1. SrFeRuGe2 in I-4m2: r2SCAN meta-GGA volume 18.8 Å³ per atom
2. ThCr2Si2-type SrPd2Sb2 in I4/mmm: r2SCAN meta-GGA unscreened plasma energy of the conduction electrons 5.15 eV, lowest bare plasma energy over all polarisations 4.60 eV, lowest plasmon frequency 11.81 eV, localized surface plasmon resonance quality factor −ε_1/ε_2 at 633 nm 0.05, solar absorptance of an opaque sample 48 %, fraction of daylight transmitted by a 10-nm-thick film 41 %
3. monoclinic Pr2SiO4Te: r2SCAN meta-GGA avg. Bader vol. (Pr) 18.5 Å^3, avg. Bader vol. (Si) 2.7 Å^3, avg. Bader vol. (O) 14.4 Å^3, avg. Bader vol. (Te) 44.6 Å^3
4. MgCrF5 in Immm, no. 71: r2SCAN+U valence-band separation E_v1 − E_v2 within the VBM spin channel 0.00 eV
5. Ca2Pd7Al12 in P-6, no. 174: r2SCAN meta-GGA plasma energy 3.80 eV, v_F,rms 5.30 ×10⁵ m/s, electrical resistivity times electron MFP 20.4 ×10⁻¹⁶ Ω m², min. plasma freq. 2.65 eV, maximum Drude plasma frequency 5.42 eV, resistivity × MFP along the best axis 11.3 ×10⁻¹⁶ Ω m²
6. ZrTi2Co2 in Cmc21: r2SCAN meta-GGA absorption cross section per unit volume of a small sphere in water from 400 to 700 nm 9.9 μm²/μm³, absorption cross section per unit volume of a small sphere in water from 700 to 1350 nm 4.2 μm²/μm³
7. RhZn2Ga in P21/m, no. 11: r2SCAN meta-GGA 44 component of the elastic stiffness tensor in Voigt notation 54.8 GPa, 55 component of the elastic stiffness tensor in Voigt notation 44.4 GPa, 66 component of the elastic stiffness tensor in Voigt notation 42.0 GPa, 15 component of the elastic stiffness tensor in Voigt notation 16.7 GPa, 25 component of the elastic stiffness tensor in Voigt notation -7.0 GPa, 35 component of the elastic stiffness tensor in Voigt notation -20.2 GPa
8. NH4VO(PO4)·H2O in P21, no. 4: r2SCAN+U+rVV10 hole eff. mass (b direction) 13 m_0
9. Ag2CdSnS4 in I-42m, no. 121: r2SCAN+rVV10 5p-projected electron count per Sn site in the occupied bands 2.0, 3p-projected electron count per S site in the occupied bands 4.9, occupied S 3p band center relative to the valence band maximum -3.09 eV
10. K3Bi2ScS6 in C2/m, no. 12: r2SCAN+rVV10 density of states effective mass for electrons 1.2 m_0, N_C (300 K) 3.4e+19 cm⁻³, energy offset of the second conduction band from the first 0.63 eV, effective hole mass 0.80 m_0, density of states effective mass of holes 5.4 m_0, valence band effective density of states N_v at 300 K 3.1e+20 cm⁻³
11. C15H15NO4S in P-1: r2SCAN+rVV10 magnitude of C_Q(S) 10.0 MHz, highest ν_NQR(S) 5.11 MHz
12. YRu2Ge2B in P4/mmm, no. 123: r2SCAN meta-GGA bulk modulus K 171 GPa
13. Cu2AsSe3 in Fdd2, no. 43: r2SCAN meta-GGA nearest-neighbour bond length d(Cu–Se) 2.36 Å, nearest-neighbour bond length d(As–Se) 2.41 Å
14. GeH4 in P212121, no. 19: r2SCAN+rVV10 mass density 1.98 g/cm3
15. Cs2S2O8 in P21/c, no. 14: r2SCAN shifted to the HSE06 gap refractive index in the long-wavelength limit 1.56, ion-clamped dielectric constant 2.43, index of refraction n for 589 nm light 1.57, optical anisotropy Δn in the long-wavelength limit 0.088, double refraction for 589 nm light 0.094, Abbe coefficient 72
16. NiRhPt6 in P4/mmm: r2SCAN meta-GGA nearest-neighbour bond length d(Ni–Pt) 2.72 Å, nearest-neighbour Pt–Pt distance 2.72 Å, nearest-neighbour bond length d(Rh–Pt) 2.74 Å
17. TaCu4Au5 in P4/mmm, no. 123: r2SCAN meta-GGA volume 15.1 Å³ per atom
18. Ag2SnSbSe4 in I4/mmm, no. 139: r2SCAN+rVV10 magnitude of C_Q(Sb) 32.5 MHz, highest ν_NQR(Sb) 9.76 MHz
19. LiPdO2 in P-1, no. 2: HSE06 hybrid DFT theoretical direct band gap 1.66 eV, theoretical band gap including spin-orbit coupling 1.30 eV
20. RbCeZnS3 in Cmcm, no. 63: r2SCAN+rVV10 avg. Bader vol. (Rb) 28.1 Å^3, avg. Bader vol. (Ce) 20.0 Å^3, avg. Bader vol. (Zn) 13.4 Å^3, avg. Bader vol. (S) 33.5 Å^3
21. C2H2BF3IN in P21/c, no. 14: r2SCAN+rVV10 electron effective mass m_e* at 7° to [10−1] 3.6 m_0, effective electron mass at 23° to the ab-plane normal 8.3 m_0, m_e* along b 11 m_0
22. ordered Ba0.5Sr0.5Sn in Amm2, no. 38: r2SCAN meta-GGA DOS at E_F with SOC 0.30 per eV per atom
23. YCuZnP2 in P3m1, no. 156: r2SCAN meta-GGA G 53.7 GPa, modulus of elasticity 136 GPa, ν 0.27, mass density 5.25 g/cm3, bulk modulus 98.6 GPa, A_U 0.77
24. Sr3Mg3Ag8 in Immm: r2SCAN meta-GGA unscreened plasma energy of the conduction electrons 4.66 eV, lowest bare plasma energy over all polarisations 4.24 eV, lowest plasmon frequency 8.01 eV, localized surface plasmon resonance quality factor −ε_1/ε_2 at 633 nm 1.7, solar absorptance of an opaque sample 21 %, fraction of daylight transmitted by a 10-nm-thick film 39 %
25. LiTe2F9 in P-1, no. 2: r2SCAN meta-GGA nearest-neighbour bond length d(Te–F) 1.84 Å, nearest-neighbour bond length d(Li–F) 1.97 Å
26. BiTeSe in C2/m, no. 12: r2SCAN+rVV10 hole eff. mass (b direction) 0.14 m_0, hole eff. mass (3° from ab-plane normal) 0.42 m_0, hole effective mass at 3 degrees from the crystallographic a direction 0.76 m_0
27. CoIr3Ga4 in I4/mmm, no. 139: r2SCAN meta-GGA heat of formation -0.39 eV atom⁻¹
28. La5Rh2Pt2 in Cmce: r2SCAN meta-GGA bulk resistivity times mean free path along the axis where the product is largest 54.7 ×10⁻¹⁶ Ω m²
29. La5Mg4Ga in P4/mmm, no. 123: r2SCAN meta-GGA plasma energy 2.38 eV, v_F,rms 2.92 ×10⁵ m/s, electrical resistivity times electron MFP 28.5 ×10⁻¹⁶ Ω m², min. plasma freq. 1.43 eV, maximum Drude plasma frequency 2.73 eV, resistivity × MFP along the best axis 22.1 ×10⁻¹⁶ Ω m²
30. Ti2TaMn3 in P4/mmm, no. 123: r2SCAN meta-GGA volume 13.9 Å³ per atom
31. Na3HoBr6 in R3, no. 146: r2SCAN+rVV10 shifted to the HSE06 gap refractive index for 589 nm light polarised normal to the c axis 1.78, refractive index at 589 nm for light polarized along c 1.79
32. NbNi6Zn5 in P2/m, no. 10: r2SCAN meta-GGA absorption cross section per unit volume of a small sphere in water from 400 to 700 nm 13 μm²/μm³, absorption cross section per unit volume of a small sphere in water from 700 to 1350 nm 4.3 μm²/μm³